Task: estimate the PET-OMAD-S (machine-learned potential) result for Pb3Sn2SeTe4 (I4mm, #107) (remark: without LO-TO splitting).
Answer: highest Γ-point phonon frequency 114 cm⁻¹

Task: estimate the DFT-PBEsol result for CuNbAl2 (P4/mmm, #123) (remark: without LO-TO splitting).
Answer: highest Γ-point phonon frequency 376 cm⁻¹

Q: What does DFT-PBEsol give for MgZn2S3 (P3m1, #156) (remark: without LO-TO splitting)?
A: The highest Γ-point phonon frequency is 380 cm⁻¹.

Task: estimate the DFT-PBEsol result for Cu2CdGeS2Se2 (Fmm2) (-1.2% biaxial strain in the (001) plane) (remark: without LO-TO splitting).
Answer: highest Γ-point phonon frequency 338 cm⁻¹